DFT-r2SCAN gives AlEu3S7V [P63] a Eu 5d orbital occupancy per atom of 1.6, a Eu 4f orbital occupancy per atom of 6.6, a mean energy of the filled europium 4f states measured from the Fermi level of -0.68 eV, an Al 3p orbital occupancy per atom of 1.6, a V 3d orbital occupancy per atom of 3.6 and a mean energy of the filled vanadium 3d states measured from the Fermi level of -2.26 eV.